Computed values

Co [Fm-3m] was studied in DFT-PBE, where its magnetic moment per atom equals 1.63 μB/atom. Measurements on it find a saturation moment per atom of 1.7 μB (fcc, bulk phase value).
Hf1 O6 Ru1 Sr2 [P4/mmm, tetragonal] was studied in DFT-PBEsol, where its magnetic moment per atom equals 0.20 μB/atom.
Within optB88-vdW, potassium manganese trifluoride [P4/mmm, tetragonal] (in the KFeF₃ lattice) is found to have a magnetic moment per atom of 0.00 μB/atom.
Within DFT (r2SCAN), Ge1 Mn3 O7 V1 [P6₃, hexagonal] is found to have a magnetic moment per atom of 0.00 μB/atom.
As1 Fe1 O6 Re1 Sr1 [R3, rhombohedral] was studied in DFT-PBE, where its magnetic moment per atom equals 0.20 μB/atom.
Within DFT-PBEsol, Fe1 S6 Ta3 [P6₃22, hexagonal] (uniaxial strain ε = -0.5% along [0001]) is found to have a magnetic moment per atom of 0.05 μB/atom.
Within DFT-PBEsol, Fe6 Ga1 Sn1 [P4/mmm, tetragonal] is found to have a magnetic moment per atom of 1.68 μB/atom.
Ba2 O6 Ru1 Ta1 [P4/mmm, tetragonal] was studied in DFT-PBEsol, where its magnetic moment per atom equals 0.09 μB/atom.